Calculated properties

r²SCAN run on Ti2GeSi3 [Pmmn, #59], dilute B substituting for Si (BSi) finished: solution energy at the solubility limit = 1.47 eV, volume change = -7.5 Å³ per solute atom
r²SCAN run on orthorhombic Ag3Sn, isolated Ba impurity (remark: it replaces Ag) finished: solution energy at the solubility limit = 2.53 eV, volume change = 35.4 Å³ per solute atom
r²SCAN run on orthorhombic PtSi [Pnma, #62], dilute B substituting for Si (BSi) finished: solution energy at the solubility limit = 0.90 eV, volume change = -5.7 Å³ per solute atom
r²SCAN run on Zr2Co2In [P4/mbm], dilute Fe solute (remark: it replaces Co) finished: solution energy at the solubility limit = 0.72 eV, volume change = 2.2 Å³ per solute atom, impurity magnetic moment = 2.4 μ_B
r²SCAN run on ScNbB4 [Immm, #71], isolated Hf impurity (remark: it replaces Nb) finished: solution energy at the solubility limit = -0.20 eV, volume change = 2.4 Å³ per solute atom
r²SCAN run on Co2FeAl [Fm-3m, #225], isolated Sn impurity (remark: it replaces Al) finished: solution energy at the solubility limit = 0.38 eV, volume change = 7.9 Å³ per solute atom
r²SCAN run on Mo2C [P-31m], dilute Sr solute on Mo's site finished: solution energy at the solubility limit = 3.56 eV, volume change = 12.1 Å³ per solute atom
r²SCAN run on Sc2Co21B6 [Fm-3m, #225], isolated Si impurity (remark: it replaces Sc) finished: solution energy at the solubility limit = -0.12 eV, volume change = -8.5 Å³ per solute atom
r²SCAN run on δ-WN [P-6m2, #187], isolated Zn impurity (remark: it replaces W) finished: solution energy at the solubility limit = -0.91 eV, volume change = -0.7 Å³ per solute atom
r²SCAN run on MnB4 [Pnnm, #58], isolated Te impurity (remark: it replaces B) finished: solution energy at the solubility limit = 8.95 eV, volume change = 15.2 Å³ per solute atom
r²SCAN run on Cr2AlC MAX phase [P63/mmc], dilute Ta solute (remark: it replaces Cr) finished: solution energy at the solubility limit = 1.02 eV, volume change = 6.8 Å³ per solute atom
r²SCAN run on ε-Fe5Al8, isolated Sn impurity (remark: it replaces Al) finished: solution energy at the solubility limit = 1.28 eV, volume change = 7.9 Å³ per solute atom